When FeF4 (P42/mnm) (double counting: following, kelvin: 600) is calculated with PBEsol+DMFT at 600 K, the magnetic ions' share of the states at the poorer edge of the gap by DMFT, taken as 0 if there is no gap or a wide band sets it is 54 %.

We ran PBEsol+DMFT at 600 K on Mn2SiO4 (Pnma) (double counting: following, kelvin: 600) and found that its magnetic ions' share of the states at the poorer edge of the gap by DMFT, taken as 0 if there is no gap or a wide band sets it is 0.0 % and its mean lasting moment of the Mn atoms by DMFT is 4.9 μB.

We ran PBEsol+DMFT at 600 K on cubic BaNi2F6 (Fm-3m, cubic) (double counting: following, kelvin: 600) and found that its magnetic ions' share of the states at the poorer edge of the gap by DMFT, taken as 0 if there is no gap or a wide band sets it is 86 %.

When TbCrO4 (I41/a) (double counting: following, kelvin: 600) is calculated with PBEsol+DMFT at 600 K (remark: 4f levels left out), the magnetic ions' share of the states at the poorer edge of the gap by DMFT, taken as 0 if there is no gap or a wide band sets it is 0.0 %.

We ran PBEsol+DMFT at 600 K with a fixed double counting on MgCoGe (P4/nmm) (double counting: fixed, kelvin: 600) and found that its magnetic ions' share of the states at the poorer edge of the gap by DMFT, taken as 0 if there is no gap or a wide band sets it is 0.0 %.

When Ni2TaSe3 (P21/m) is calculated with PBEsol+DMFT at 600 K with a fixed double counting, the magnetic ions' share of the states at the poorer edge of the gap by DMFT, taken as 0 if there is no gap or a wide band sets it is 0.0 %.

We ran PBEsol+DMFT at 600 K on hexagonal Ba3CrSbO3 (P63/m, hexagonal) (double counting: following, kelvin: 600) and found that its magnetic ions' share of the states at the poorer edge of the gap by DMFT, taken as 0 if there is no gap or a wide band sets it is 9 %.

We ran PBEsol+DMFT at 600 K with a fixed double counting on cubic V6PdHg (Pm-3, cubic) (double counting: fixed, kelvin: 600) and found that its magnetic ions' share of the states at the poorer edge of the gap by DMFT, taken as 0 if there is no gap or a wide band sets it is 0.0 %.